a single Mo adatom on Pt(111) with a quarter monolayer of I; GGA-PBEsol (remark: functionals disagree on its spin; the added element's arrangement is assumed); closest Pt separation at the diffusion saddle point (lowest-barrier hop) 2.35 Å; adatom height at the transition state of the easiest hop, relative to the clean surface's outermost atom -0.27 Å; Bader charge at the transition state for the most favourable hop 1.06 e; abs(μ_spin) on the adatom (Hirshfeld, easiest-hop saddle) 0.00 μB